First-principles data

formula & space group & system & functional & remark & result \\
\hline
amorphous Al2O3 with 7.2 OH per nm² & - & dichlorobis(cyclopentadienyl)hafnium adsorbed, 1.11 nm² cell & optB88-vdW//r2SCAN+rVV10 & not checked against measurements; one patch of a glass that a learned potential made; the slab has a lower form & adsorption energy of the intact molecule, negative when bound -1.50 eV \\
O-deficient orthorhombic Pca2_1 ZrO2 with uncompensated vacancies on 1.56% of the O sites & - & Zr32O63 periodic cell, no epitaxial constraint, relaxed lattice & HSE & not checked against measurements & calculated bandgap energy (counting any defect levels) 2.30 eV \\
ZrSiO4 & I41/amd & vacancy of Zr, charge +1, spin 1/2, about C1 symmetry, nucleus: Si with 4 O at 1.60 to 1.70 Å, 1.7 Å from the atom with the most spin & r2SCAN on HSE06 geometries & the state is in doubt; the isotropic part lacks core polarization & isotropic hyperfine interaction with the ²⁹Si nucleus 33.8 MHz; anisotropic ²⁹Si hyperfine constant b (A∥ = a + 2b) -0.90 MHz \\
GaN & P63mc & I1 stacking fault on (0001), repeated every 49 Å & TASK on r2SCAN geometries & not checked against measurements & calculated band gap reduction 0.033 eV; valence band edge shift with respect to the perfect crystal 0.015 eV; conduction band minimum relative to that of the pristine bulk -0.018 eV \\